free-standing Hf0.5Zr0.5O2 slab (parent phase: polar orthorhombic Pca21, orientation: (111), cation layers: 6), polar axis c, Hf and Zr in alternate planes, with 1 × (OH⁻ added on the positive face and H⁺ added on the negative face), doped with 1 Ge for Hf per 45 Å² cell, dopants in the outermost cation layer at the polarization's positive face by LDA on r2SCAN+rVV10 geometries (remark: not checked against measurements) => solution energy (taking up rutile GeO2 and giving off monoclinic HfO2) 0.380 eV per Ge